PET-OMAD-S (machine-learned potential) predicts that Cs2BiSbS4 in P3m1, no. 156 (3 + 3 superlattice) has a bulk elastic modulus of 39 GPa.
PET-OMat-S (machine-learned potential) predicts that HfTiPd6 in P4/mmm (1 + 1 superlattice) has a bulk elastic modulus of 177 GPa.
PET-OMAD-S (machine-learned potential) gives V4PdIn in Cmmm, no. 65 a bulk elastic modulus of 163 GPa.
PBEsol+D3(BJ) gives CuInSeS in Pmm2 (1 + 1 superlattice) a bulk elastic modulus of 76 GPa.